According to DD-PBE0 on HSE06 geometries, the H_{i}–Mg_{Ga} center in gallium arsenide (GaAs) (spin-1/2 center with charge -1, near-Cs symmetry) (remark: this charge is never the stable one; not fully relaxed) has a net spin on all the As atoms of 0.38 electrons, a net spin on all the Ga atoms of 0.39 electrons, a net spin on all the H atoms of 0.21 electrons and a net spin on all the Mg atoms of 0.03 electrons.